* TiCoNiSi6 (Cm), Ag_Ni defect, 1 in 4: DFT-LDA D(E) averaged from about 0.4 eV below to about 0.4 eV above E_F 0.304 states/eV per atom
* Cd3SSe2 (100) surface (I-4m2), 6.5 Å film: revPBE valence band maximum below the vacuum level 5.58 eV
* Sn2Si2S4Te3Se, atomically thin sheet: PET-MAD-S 1.6 (machine-learned potential) enthalpy of mixing from the two-dimensional end members SnSiS2Se2 and SnSiS2Te2 of the same structure type -2.001 meV per atom
* Sc2InN3 (P-3m1), (10-10) surface, 8.4 Å film: DFT (PBEsol) mean NN distance 2.078 Å, film thickness t from the outermost nuclear positions 7.233 Å, shortest interatomic contact 1.987 Å